Si nitride Si-N scission by H₃PO₄ (Si(OH)₃-NHSiF₃ cluster, aqueous phase), plus 3 explicit H2O, etchant conc. 1 M, proceeding associatively | LC-ωPBE-D3(BJ)/SMD//B3LYP-D4 (remark: this method missed its lab check) | Gibbs free energy of the third intermediate (adduct) relative to the separated reactants at 25 °C: 60.5 kJ mol⁻¹ | Gibbs energy of the fourth transition state relative to the separated reactants (Si-N breaks and 2 H transfers, 25 °C): 62.7 kJ/mol | free energy of the product complex with respect to the isolated reactants at 25 °C: -8.8 kJ mol⁻¹
F⁻ attack on a Ge(SiH₃)F₂-SiH₃ cluster representing SiGe with Ge–Si bond rupture in aqueous medium, plus 3 explicit H2O, etchant conc. 1 M, proceeding associatively | LC-ωPBE-D3(BJ)/SMD//B3LYP-D4 (remark: this method missed its lab check) | relative Gibbs energy of IM3 at 25 °C (bond broken, new group bound to the center, separated reactants = 0): 143.3 kJ mol⁻¹ | free energy of the product complex with respect to the isolated reactants at 25 °C: -18.5 kJ mol⁻¹
Hf–N bond scission in Hf(OH)₃-NH₂ (oxidized Hf nitride surface cluster) by aqueous H₂O₂ with retention of the O–O bond, microsolvated by 3 extra waters, 1 mol/L etchant, metal binds the entering ligand first | ωB97M-V/SMD//B3LYP-D4 (remark: this method missed its lab check; includes the metal's uptake of water; the metal may hold too few waters) | free energy of intermediate 3 with respect to the isolated reactants at 25 °C (bond not yet cleaved, metal bearing a new group other than water): -140.3 kJ mol⁻¹ | Gibbs free energy change at 25 °C on going from the separated reactants to transition state 4 (breaking of the Hf-N bond): -89.3 kJ mol⁻¹ | free energy of the product complex with respect to the isolated reactants at 25 °C: -121.8 kJ mol⁻¹
reaction of the silicon oxynitride model cluster Si(NH₂)₂(OH)-OSiH₃ with HF in water to break the Si–O bond, plus 3 explicit H2O, etchant conc. 1 M, proceeding associatively | ωB97M-V/SMD//B3LYP-D4 (remark: this method missed its lab check) | Gibbs free energy of the third intermediate (adduct) relative to the separated reactants at 25 °C: -46.7 kJ mol⁻¹ | ΔG‡ of TS4 measured from the separated reactants (Si–F bond-forming step, 25 °C): -16.3 kJ mol⁻¹ | ΔG(separated reactants → adduct Int4) at 25 °C: -71.2 kJ mol⁻¹ | Gibbs free energy of the fifth transition state (Si–O bond cleavage) relative to the separated reactants at 25 °C: 3.3 kJ mol⁻¹ | free energy of the product complex with respect to the isolated reactants at 25 °C: -36.5 kJ mol⁻¹
aqueous cleavage of the Si-N bond of Si(NH2)2-NH in the ring Si(NH2)2NH(SiH2NH)2 (a cluster model of silicon nitride) by HF with H3O⁺, explicit solvation by 3 extra waters, 1 molar etchant in preassociated form, associative channel | PBE0-D3(BJ)/SMD//B3LYP-D4 (remark: this method missed its lab check) | Gibbs free energy of the third intermediate (adduct) relative to the separated reactants at 25 °C: -77.1 kJ mol⁻¹ | Gibbs free energy of the fourth transition state (2 H transfers) relative to the separated reactants at 25 °C: -62.0 kJ mol⁻¹ | ΔG(separated reactants → adduct Int4) at 25 °C: -121.0 kJ mol⁻¹ | Gibbs free energy of the fifth transition state (Si–N bond cleavage) relative to the separated reactants at 25 °C: -95.6 kJ mol⁻¹ | free energy of the product complex with respect to the isolated reactants at 25 °C: -162.3 kJ mol⁻¹
H₃O⁺-assisted cleavage of the Si–N bond of Si(NH₂)₃-NHSi(NH₂)₃ (a Si3N4 model cluster) by HF in water, explicit solvation by 3 extra waters, 1 molar etchant in preassociated form, associative channel | LC-ωPBE-D3(BJ)/SMD//B3LYP-D4 (remark: this method missed its lab check) | Gibbs free energy of the third intermediate (adduct) relative to the separated reactants at 25 °C: -107.1 kJ mol⁻¹ | Gibbs free energy of the fourth transition state (H transfer) relative to the separated reactants at 25 °C: -104.3 kJ mol⁻¹ | ΔG(separated reactants → adduct Int4) at 25 °C: -132.1 kJ mol⁻¹ | ΔG‡ of TS5 measured from the separated reactants (H-transfer step, 25 °C): -129.6 kJ mol⁻¹ | G_rel of the 5th intermediate (adduct, T = 25 °C, referenced to separated reactants): -169.0 kJ mol⁻¹ | ΔG(INT6) vs. separated reactants (adduct, 25 °C): -133.9 kJ mol⁻¹
aqueous cleavage of the Si-N bond of SiF3-N(SiH3)2 (a cluster model of silicon nitride) by NH2OH (by its O), plus 3 explicit H2O, etchant conc. 1 M, proceeding associatively | ωB97M-V/C-PCM//B3LYP-D4 (remark: this method missed its lab check) | Gibbs free energy of the third intermediate (adduct) relative to the separated reactants at 25 °C: 20.5 kJ mol⁻¹ | Gibbs free energy change at 25 °C on going from the separated reactants to transition state 4 (breaking of the Si-N bond): 35.8 kJ mol⁻¹ | free energy of the product complex with respect to the isolated reactants at 25 °C: -26.1 kJ mol⁻¹
the aqueous cleavage of the Si-N bond of Si(OH)3-NHSiF3 (a cluster model of silicon nitride) by HF2⁻, 3 further explicit waters, etchant at 1 mol/L, associative path | PBE0-D3(BJ)/SMD//B3LYP-D4 (remark: this method missed its lab check) | Gibbs free energy of the third intermediate (adduct) relative to the separated reactants at 25 °C: 20.7 kJ mol⁻¹ | Gibbs free energy change at 25 °C on going from the separated reactants to transition state 4 (breaking of the Si-N bond): 24.2 kJ mol⁻¹ | free energy of the product complex with respect to the isolated reactants at 25 °C: -20.8 kJ mol⁻¹